Simulation summary

O dangling bond (backed by one Si) with added H near the interface of SiO2 on 3C-SiC(001), 3.6 Å into the a-SiO2 from interface 1
functional: r2SCAN meta-GGA
remark: one site in one model; a lower structure may be missing; the same calculation in HSE06 missed its lab check
binding energy (positive if bound) relative to interstitial H 4.9 Å into the amorphous SiO2 (Fermi level at the VBM of 3C-SiC): 3.15 eV

a parallel bilayer of WSi2N4 midway between AbBcBbA BcCaCcB and AbBcBbA CaAbAaC stacking, at -4% biaxial strain, sites lettered from the bottom, anions in capitals
functional: DFT-LDA
remark: not checked against measurements
energy relative to AbBcBbA BcCaCcB stacking: 6.64 meV per unit cell
interlayer spacing between the facing atomic planes: 3.099 Å

grain boundary diffusion of Sn along the Σ5 (210)[001] symmetric tilt grain boundary in fcc Ir
functional: DFT (PBEsol)
remark: the same calculation in r2SCAN missed its lab check
energy of the substitutional Sn above the most stable state of Sn there: 0.00 eV
energy of the pair of substitutional Sn and a vacancy on Ir sites above the most stable state of Sn there: 0.26 eV
energy of the Sn interstitial or interstitialcy above the most stable state of Sn there: 1.88 eV

elementary step Ti(CH3)Cl3* → Ti(CH2)Cl3* + H* at the Si/Ti-terminated (0001) surface of Ti5Si3
functional: rev-vdW-DF2
remark: this method puts whole depositions too far uphill; the program warned about an electronic state
reaction energy (each species adsorbed separately): -1.27 eV